Compound  Case  Theory  Remark  per-molecule reaction energy ΔEr (from the uncoated surface and gaseous reactant, ΔEr < 0 favorable) [eV]  Work function of the surface without the monolayer [eV]
adsorbate-free Cu(111) surface  ordered monolayer of the phosphonic acid C12H24F3O3P (R-PO(OH)2 → RPO3H* + ½ H2, R = 12,12,12-trifluorododecyl), coverage 3.04 molecules nm⁻², 1 per surface cell  r²SCAN+rVV10 on rev-vdW-DF2 geometries  not checked against measurements  -2.55  4.97